PBEsol predicts that LiC (space group Immm) (+3% biaxial strain in the (010) plane, other dimensions held) has a mean distance to the nearest neighbour of 1.731 Å, a shortest distance from C to its first shell of neighbours of 1.260 Å and a longest distance from C to its first shell of neighbours of 1.260 Å.
r²SCAN+D3(BJ) predicts that ReMo3S8 (space group Pmm2, no. 25) ((010)-plane biaxial strain: +1.6%, cell clamped out of plane) has a mean distance to the nearest neighbour of 2.397 Å, a shortest distance from Re to its first shell of neighbours of 2.366 Å and a longest distance from Re to its first shell of neighbours of 2.400 Å.